Calculated properties

Formula & Case & Theory & Remark & Reaction energy at infinite separation of the adsorbed species [eV] \\
\hline
the reaction Ni(C2H4)Cl* → NiCl* + C2H4* on Ni(111) & - & rev-vdW-DF2 & this method puts whole depositions too far uphill & 0.35 \\
dissociation of adsorbed N2O into adsorbed N2 and O on O-precovered Mo(110) (10.7 O atoms per nm²) & 1.12 nm² cell & r²SCAN+rVV10//rev-vdW-DF2 & not checked against measurements; the layer rearranges into a higher form than its reference, and a lower one may exist; an adsorbed state may be short-lived; it may split as it lands; the layer has a lower arrangement that the search missed & -3.12 \\